Mg2FeGa3 [No. 194], neutral H in an interstitial position, 36-atom cell, from the pure elements by SOGGA11 (remark: doubtful: it includes the strain energy of another functional's geometry) => formation enthalpy 0.19 eV
TiNi2 [No. 194] by r2SCAN+rVV10 => density of states within about 0.4 eV of the Fermi energy 1.265 states/eV per atom
Ca2LaCu4Si4 [No. 71], neutral Cu vacancy (3-fold site), 33-atom cell, from the pure elements by DFT-LDA (remark: doubtful: it includes the strain energy of another functional's geometry) => formation enthalpy 1.27 eV
TiAgZnIn [P4mm], Cd substituting for In, 1 in 8 by PET-OMat-S (machine-learned potential) => substitution energy 0.03 eV
MnTe2 [No. 164], substitutional Ti on the Mn site, 1 in 9 by rVV10 => substitution energy -1.18 eV
Al3B2As5 [No. 160], neutral B vacancy (site 2 of 2), 70-atom cell, from the pure elements by r2SCAN+SOC (remark: doubtful: it includes the strain energy of another functional's geometry) => formation enthalpy 1.44 eV
Y8Ge3TeSe4 [No. 166], neutral B in an interstitial position, 32-atom cell by r2SCAN+rVV10 => density of states within about 0.4 eV of the Fermi energy 0.268 states/eV per atom
(001) V4CuTe8 surface [No. 216], 16.1 Å film by r²SCAN => density of states within about 0.2 eV of the Fermi energy 0.428 states/eV per atom, spin polarization P close to the Fermi level 13.98 %, maximum spin magnetic moment on a single atom 1.970 Bohr magnetons
Zr8CrFe2Pt [No. 21] by optPBE-vdW (remark: doubtful) => maximum spin magnetic moment on a single atom 0.427 Bohr magnetons
alpha-Na2UO4, substitutional Sr on the Na site, 1 in 8 by MACE-MPA-0 (machine-learned potential) => substitution energy -2.53 eV
CoPt [P4/nmm], (001) surface, 7.2 Å film by DFT-LDA (remark: doubtful) => magnetic moment 1.02 μB/atom
Ti3SeO8 [No. 1], substitutional S on the O site (site 3 of 8), 1 in 24 by HSE => calculated largest gap near E_F 2.868 eV, calculated energy gap between occupied and unoccupied states 2.868 eV
Ta6Nb [No. 148] by SevenNet-0 (machine-learned potential) => bulk modulus K 194 GPa
(010) MnFe2Co3 surface [No. 65], 8.0 Å film by SOGGA (remark: doubtful: it includes the strain energy of another functional's geometry) => surface energy γ 2.75 J/m^2
CaGa4 [Fmmm] by HSE => density of states within about 0.4 eV of the Fermi energy 0.182 states/eV per atom
Ca3Ag2Ge4 [No. 12] by MACE-MPA-0 (machine-learned potential) => enthalpy of formation -0.48 eV atom⁻¹